First-principles data

short-circuited Mo(110)/wurtzite Al0.67Sc0.33N(0001)/Mo(110) capacitor, 8 cation planes thick, ordered alloy with zigzag chains of the rarer cation, bcc Mo strained to fit the film, single domain, with Y in place of all the outermost cations at its top interface, polarized away from the top interface, planes counted from the interface that the polarization points away from; r2SCAN+rVV10 (remark: not checked against measurements); average cation charge from Bader analysis in cation layer 1: 1.63 e; average cation charge from Bader analysis in cation layer 2: 2.17 e; average cation charge from Bader analysis in cation layer 3: 2.22 e; average cation charge from Bader analysis in cation layer 4: 2.23 e; average cation charge from Bader analysis in cation layer 5: 2.22 e; average cation charge from Bader analysis in cation layer 6: 2.22 e